First-principles data

Task: estimate the r²SCAN+rVV10 result for polar o-Hf0.75Zr0.25O2 with 6.25% of the cations replaced by Sr and 3.12% of the O sites left vacant as compensation (0 GPa, Hf23Zr7Sr2O62 quasirandom supercell, single configuration).
Answer: mean static permittivity (at fixed strain) 22.0, static permittivity along the long axis a (at fixed strain) 20.0, static permittivity along b (at fixed strain) 22.3 and static permittivity along the polar axis c (at fixed strain) 23.6